First-principles data

At the PET-OMat-S (machine-learned potential) level, Fe2CoMn3 in P2/m, #10 (remark: not the ground state) shows an energy of formation of 0.00 eV/atom. At the OFR2 level, Hg6S2SeTe3 in P3m1, #156 (remark: doubtful: it includes the strain energy of another functional's geometry) shows an energy of formation of -0.16 eV/atom. At the TM level, Sn3Ta2SSe9 in P3m1, #156 (remark: doubtful: it includes the strain energy of another functional's geometry) shows an energy of formation of -0.57 eV/atom. According to r2SCAN, LaRhPtSi2 in P4/nmm, #129 has an energy of formation of -1.19 eV/atom. According to MACE-MPA-0 (machine-learned potential), MnNi2InN in P4/mmm, #123 has an energy of formation of -0.16 eV/atom. According to LDA, La3Sn4Ge2 in C2/m, #12 has an energy of formation of -0.60 eV/atom. At the r2SCAN level, Li2OsRuF12 in C2, #5 (remark: doubtful: it includes the strain energy of another functional's geometry) shows an energy of formation of -2.14 eV/atom. According to r2SCAN, Sc3Cu2Hg in P4/mmm, #123 has an energy of formation of -0.36 eV/atom. At the SCAN level, Ti7Mn2 in C2/m (remark: doubtful: it includes the strain energy of another functional's geometry) shows an energy of formation of -0.11 eV/atom. At the MACE-MPA-0 (machine-learned potential) level, HfNiSi2 in Cmcm, #63 shows an energy of formation of -0.64 eV/atom. According to N12, Pd4InSn2Sb in Pmm2, #25 has an energy of formation of -0.54 eV/atom. According to rev-vdW-DF2, Mg2ZnO3 in P21/m, #11 (remark: doubtful: it relaxed to a cell whose proportions differ from the given one's by over 8%) has an energy of formation of -2.44 eV/atom. At the revTPSS level, TiMo2Si2C5 in P3m1, #156 (remark: doubtful: it includes the strain energy of another functional's geometry) shows an energy of formation of 0.10 eV/atom. According to RPA@r2SCAN, V5Ge in Cmmm has an energy of formation of -0.20 eV/atom. According to r2SCAN, Na4Au2I5Cl in C2/m, #12 has an energy of formation of -1.07 eV/atom. At the PET-OMAD-S (machine-learned potential) level, Rb2TeCl4Br2 in I4/mmm shows an energy of formation of -1.27 eV/atom.